r2SCAN meta-GGA gives the (120) surface of Mg2InAsN4 (Pmn21) a surface energy of 1.51 J/m2.
r2SCAN+rVV10 predicts that Sn₃Hg₃La₂ (Pmmm, No. 47) has a density of 9.74 g/cm³, an energy above competing phases of 23 meV/atom, a cohesive energy of 3.22 eV/atom and a states at Fermi level of 0.50 per eV per atom.